First-principles data

| crystal | case | functional | remark | distance from Ga to its nearest bonded N neighbour [angstrom] | largest bond length d(Ga–N) [angstrom] | shortest adsorbate–surface Ga–O distance [angstrom] | longest Ga–O bond length to the surface [angstrom] | vertical position with respect to the top non-H surface atom prior to adsorption [angstrom] |
|---|---|---|---|---|---|---|---|---|
| HfO₂(1̄11) (monoclinic, hydroxylated, 2.3 terminal OH nm⁻² + 2.3 bridging OH nm⁻²) | Ga atom (in C4H12GaN2; bonded to 2 N, and to 2 O of the surface) of the adsorbed product of the step O-H* + Ga(NMe2)3 → O-Ga(NMe2)2* + HNMe2, coverage 0.76 per nm² | r2SCAN+rVV10 | the product may have lower forms | 1.90 | 1.93 | 1.82 | 1.93 | 0.4 |